Calculated properties

We ran r2SCAN+rVV10 on Cu2CdGeTe2Se2 (C2) and found that its maximum directional lattice thermal conductivity at 300 K from the Boltzmann transport equation with r2SCAN is 3.98 W m-1 K-1.

When Mg3CdO4 (Pmn21) is calculated with r2SCAN+rVV10, the maximum directional lattice thermal conductivity at 300 K from the Boltzmann transport equation with r2SCAN is 24.51 W m-1 K-1.

When Ca2HoTaO6 (P2_1/c) is calculated with r²SCAN, the maximum directional lattice thermal conductivity at 300 K from the Boltzmann transport equation with r2SCAN is 3.40 W m-1 K-1.

When KAlSb4 (Pnma) is calculated with r²SCAN, the maximum directional lattice thermal conductivity at 300 K from the Boltzmann transport equation with r2SCAN is 2.91 W m-1 K-1.

We ran r2SCAN+rVV10 on MgAgAs-type TiPtGe and found that its maximum directional lattice thermal conductivity at 300 K from the Boltzmann transport equation with r2SCAN is 28.88 W m-1 K-1.

We ran r²SCAN on skutterudite Sn3Ir2S3 (R-3) and found that its maximum directional lattice thermal conductivity at 300 K from the Boltzmann transport equation with r2SCAN is 11.19 W m-1 K-1.

We ran r²SCAN on cubic GaAs and found that its maximum directional lattice thermal conductivity at 300 K from the Boltzmann transport equation with r2SCAN is 44.27 W m-1 K-1 and its fraction of bulk lattice thermal conductivity retained at a grain size of 50 nm at 300 K (r2SCAN) is 28.1 %.

When LiSi2N3 (Cmc2_1) is calculated with r²SCAN, the maximum directional lattice thermal conductivity at 300 K from the Boltzmann transport equation with r2SCAN is 70.14 W m-1 K-1.

We ran r²SCAN on CaSc4Ge3O13 (P63) and found that its maximum directional lattice thermal conductivity at 300 K from the Boltzmann transport equation with r2SCAN is 3.47 W m-1 K-1.

We ran r²SCAN on H-NdBO3 and found that its maximum directional lattice thermal conductivity at 300 K from the Boltzmann transport equation with r2SCAN is 3.31 W m-1 K-1.

When ordered ZnSe0.2S0.8 (I-4) (temperature: 300) is calculated with r²SCAN, the maximum directional lattice thermal conductivity at 300 K from the Boltzmann transport equation with r2SCAN is 24.07 W m-1 K-1, the isotopically pure average lattice thermal conductivity at 300 K (r2SCAN, BTE) is 25.28 W m-1 K-1, the relative weight of four-phonon processes in the scattering of heat-conducting phonons at 300 K (r2SCAN Boltzmann transport) is 15.3 %, the phonon mean free path at which the normalized cumulative κL reaches 0.5 (BTE with r2SCAN, T = 300 K) is 270.4 nm, the κL along a at 300 K (BTE, r2SCAN) is 24.07 W m-1 K-1 and the κL along b at 300 K (r2SCAN, phonon BTE) is 24.07 W m-1 K-1.

We ran r²SCAN on wurtzite-derived CdGeN2 and found that its maximum directional lattice thermal conductivity at 300 K from the Boltzmann transport equation with r2SCAN is 27.50 W m-1 K-1.

When Zn2SiTe4 (I-4) (temperature: 300) is calculated with r2SCAN+rVV10, the maximum directional lattice thermal conductivity at 300 K from the Boltzmann transport equation with r2SCAN is 6.09 W m-1 K-1, the isotopically pure average lattice thermal conductivity at 300 K (r2SCAN, BTE) is 5.62 W m-1 K-1, the relative weight of four-phonon processes in the scattering of heat-conducting phonons at 300 K (r2SCAN Boltzmann transport) is 8.0 %, the phonon mean free path at which the normalized cumulative κL reaches 0.5 (BTE with r2SCAN, T = 300 K) is 71.1 nm, the κL along a at 300 K (BTE, r2SCAN) is 6.09 W m-1 K-1 and the κL along b at 300 K (r2SCAN, phonon BTE) is 6.09 W m-1 K-1.

When MgPdTe (F-43m) (temperature: 300) is calculated with r²SCAN (remark: without scattering by electrons; metallic, and in good metals electrons carry most of the heat; the lattice part leaves out scattering by electrons, so may be too high), the maximum directional lattice thermal conductivity at 300 K from the Boltzmann transport equation with r2SCAN is 4.79 W m-1 K-1, the isotopically pure average lattice thermal conductivity at 300 K (r2SCAN, BTE) is 4.87 W m-1 K-1, the κL along a at 300 K (BTE, r2SCAN) is 4.79 W m-1 K-1, the κL along b at 300 K (r2SCAN, phonon BTE) is 4.79 W m-1 K-1 and the lattice thermal conductivity along the c axis at 300 K (BTE, r2SCAN) is 4.79 W m-1 K-1.

We ran r²SCAN on ScInS3 (I4_1/amd) (temperature: 300) and found that its maximum directional lattice thermal conductivity at 300 K from the Boltzmann transport equation with r2SCAN is 3.86 W m-1 K-1, its isotopically pure average lattice thermal conductivity at 300 K (r2SCAN, BTE) is 3.68 W m-1 K-1, its relative weight of four-phonon processes in the scattering of heat-conducting phonons at 300 K (r2SCAN Boltzmann transport) is 6.6 %, its phonon mean free path at which the normalized cumulative κL reaches 0.5 (BTE with r2SCAN, T = 300 K) is 115.5 nm, its κL along a at 300 K (BTE, r2SCAN) is 3.86 W m-1 K-1 and its κL along b at 300 K (r2SCAN, phonon BTE) is 3.86 W m-1 K-1.

When D019 Fe3Sn (P63/mmc) (temperature: 300) is calculated with r²SCAN (remark: without scattering by electrons or spins; metallic, and in good metals electrons carry most of the heat; the lattice part leaves out scattering by electrons, so may be too high), the maximum directional lattice thermal conductivity at 300 K from the Boltzmann transport equation with r2SCAN is 3.15 W m-1 K-1, the isotopically pure average lattice thermal conductivity at 300 K (r2SCAN, BTE) is 2.37 W m-1 K-1, the κL along a at 300 K (BTE, r2SCAN) is 1.96 W m-1 K-1, the κL along b at 300 K (r2SCAN, phonon BTE) is 1.96 W m-1 K-1 and the lattice thermal conductivity along the c axis at 300 K (BTE, r2SCAN) is 3.15 W m-1 K-1.